Computed values

crystal & space group & system & method & remark & result \\
\hline
CsICl$_6$ & R$\bar{3}$m, No. 166 & neutral Cs vacancy defect (Vac$_{\mathrm{Cs}}$), 32-atom supercell, referenced to the pure elements & DFT (r2SCAN) & - & ΔE$_f$ 5.89 eV \\
vanadium sulfide V$_5$S$_4$ & I4/m, No. 87 & - & DFT (PBEsol) & - & D(E) averaged from about 0.4 eV below to about 0.4 eV above E$_F$ 0.618 states/eV per atom \\
calcium palladium antimonide Ca$_2$Pd$_3$Sb$_2$ & C2/m, No. 12 & (1 0 0) slab, slab thickness = 5.0 Å & DFT (r2SCAN) & - & mean nearest-neighbour (NN) spacing 2.806 Å; vertical distance between the film's topmost and bottommost nuclei 3.191 Å; minimum interatomic distance 2.670 Å \\
intermetallic W$_5$Mo$_7$ & P2/m, No. 10 & Pb atom occupying a Mo lattice site (Pb$_{\mathrm{Mo}}$) (site 4 of 4), 1 in every 14 substituted & optB88-vdW & doubtful: it includes the strain energy of another functional's geometry & substitution energy 3.05 eV \\
Zr3Ti3Ge2P & P-62m & neutral Ti vacancy, 27-atom cell & DFT (PBEsol) & - & D(E) averaged from about 0.4 eV below to about 0.4 eV above E$_F$ 0.732 states/eV per atom \\
AlGaCo$_2$Ir$_2$Ti$_2$ & P$\bar{4}$m2, No. 115 & Mg atom occupying a Ti lattice site (Mg$_{\mathrm{Ti}}$) (site 1 of 2), 1 in every 8 substituted & DFT (r2SCAN) & - & lattice parameter a 4.236 Å; c-axis lattice parameter 5.996 Å; mean distance between the dopant and its 8 nearest neighbours 2.647 Å; lattice volume change on a per-atom basis -0.170 % \\
molybdenum boride MoB & C2/c, No. 15 & Zr atom occupying a Mo lattice site (Zr$_{\mathrm{Mo}}$), 1 in every 14 substituted & DFT (r2SCAN) & - & substitution energy -0.56 eV \\
(11$\bar{2}$0) intermetallic Fe$_3$Co$_5$ surface & P3m1, No. 156 & slab thickness = 3.7 Å & PET-OMat-S (machine-learned potential) & - & E$_{surf}$ 2.46 J/m2 \\
(0 1 0) YHOS surface & P2$_1$/m, No. 11 & slab thickness = 9.7 Å & SCAN+rVV10 & - & electron affinity χ 1.93 eV \\
tantalum tungsten silicide TaWSi$_4$ & C2/m, No. 12 & - & DFT (PBEsol) & - & D(E) averaged from about 0.4 eV below to about 0.4 eV above E$_F$ 0.247 states/eV per atom \\
(0 1 0) intermetallic V$_9$Cu surface & Cmmm, No. 65 & slab thickness = 7.9 Å & DFT (PBEsol) & - & E$_{surf}$ 2.57 J/m2 \\
Pb$_4$Ag$_3$LiTe$_4$F$_4$ & I$\bar{4}$2m, No. 121 & - & hybrid DFT (HSE06) & - & E$_{mix}$ (ref. AgPbTeF and LiPbTeF, both P4/nmm) -2.799 meV atom⁻¹ \\
intermetallic V$_3$Ir$_5$ & Amm2, No. 38 & Pd atom occupying an Ir lattice site (Pd$_{\mathrm{Ir}}$) (site 2 of 3), 1 in every 20 substituted & DFT (r2SCAN) & - & lattice parameter a 4.331 Å; cell length b 5.429 Å; c-axis lattice parameter 9.347 Å; mean distance between the dopant and its 12 nearest neighbours 2.716 Å; lattice volume change on a per-atom basis 0.107 % \\
ZrRhGa & Amm2 & - & DFT (PBEsol) & - & theoretical bandgap 0.00 eV \\
(1 1 0) La$_5$CS$_4$ surface & I4/m, No. 87 & slab thickness = 12.9 Å & r2SCAN+SOC & - & D(E) averaged from about 0.2 eV below to about 0.2 eV above E$_F$ 0.431 states/eV per atom \\
orthorhombic ordered CdS0.25Se0.25Te0.5 & Amm2, No. 38 & - & DFT (PBEsol) & - & volume 30.2 Å3/atom \\
intermetallic TaW$_2$ & I4/mmm, No. 139 & neutral interstitial N (N$_{\mathrm{i}}$), 27-atom simulation cell & hybrid DFT (HSE06) & - & D(E) averaged from about 0.4 eV below to about 0.4 eV above E$_F$ 0.269 states/eV per atom \\
Ir$_3$Ru$_2$NiBa$_3$Sb$_5$As & P1, No. 1 & - & hybrid DFT (HSE06) & doubtful: it includes the strain energy of another functional's geometry & E$_f$ -0.61 eV per atom \\
RbKZrCl6 & I-4 & - & DFT (PBEsol) & - & E$_f$ -2.02 eV per atom \\
(0 0 1) intermetallic SrMg$_2$Pt surface & Cmcm, No. 63 & slab thickness = 4.1 Å & r2SCAN+SOC & - & E$_{vac}$ − E$_F$ 3.18 eV \\
intermetallic Nb$_3$IrPt$_2$ & P4/mmm, No. 123 & - & hybrid DFT (HSE06) & - & theoretical bandgap 0.00 eV \\
Al$_6$Ga$_2$As$_5$Sb$_3$ & Cm, No. 8 & neutral As vacancy defect (Vac$_{\mathrm{As}}$) (site 3 of 5), 48-atom supercell, referenced to the pure elements & MACE-MPA-0 (machine-learned potential) & - & ΔE$_f$ 3.11 eV \\
Ga$_2$Zr$_4$Se$_3$S$_5$ & Cm, No. 8 & - & DFT (r2SCAN) & doubtful: it includes the strain energy of another functional's geometry & E$_f$ -1.38 eV per atom \\
Sc8AgGa2 & C2/m & - & PET-OMAD-S (machine-learned potential) & - & E$_f$ -0.27 eV per atom \\